Simulation summary

LAK on r²SCAN geometries run on amorphous InGaZnO4 quenched at 270 K/ps, nearest metal to an H on metal at interstitial H (charge -1) (remark: such values missed their lab check; a learned potential made the glass; some sites include a lasting rearrangement of the glass; most sites probably have a lower form) finished: ⁷¹Ga QCC magnitude (C_Q), avg. of 12 sites where the metal is Ga = 18.6 MHz, absolute ⁷¹Ga C_Q (lowest of 12 sites where that metal is Ga) = 6.2 MHz, highest gallium-71 quadrupolar coupling magnitude C_Q across 12 sites where the atom is gallium = 35.8 MHz, standard deviation (1σ) of the magnitude of the ⁷¹Ga quadrupolar coupling constant C_Q over 12 sites where that atom is Ga = 10.4 MHz, size of the quadrupole coupling C_Q of ⁷¹Ga (mean over the 5 sites where it's bonded to 3 O and 1 H) = 25.8 MHz, size of the quadrupole coupling C_Q of ⁷¹Ga (mean over the 7 sites where it's bonded to 4 O and 1 H) = 13.4 MHz